DFT results

[PBEsol] TiNbC2 [Imma]: formation energy = -0.81 eV/atom
[PBEsol] In2Al2P3Bi [Pm, #6]: mean distance from the Bi site to its 4 nearest neighbours = 2.721 Å
[PET-MAD-S 1.6 (machine-learned potential)] TiGe [F-43m, #216], in the unit cell of SnGe (remark: without LO-TO splitting): highest zone-center phonon = 176 cm-1
[PBE] GaPO4 [I-4, #82]: formation energy = -2.13 eV/atom [experiment: GaPO4 (trigonal, P3121): formation enthalpy -1413 kJ/mol, or -2.441 eV/atom]